Simulation summary

DFT (PBEsol) predicts that Zn at the Σ7 (111) twist grain boundary in fcc Cu (one solute atom per 1.16 nm²) (remark: the same calculation in r2SCAN missed its lab check) has a segregation energy at the most stable site, relative to a substitutional site in bulk Cu (negative = favorable segregation) of -0.07 eV.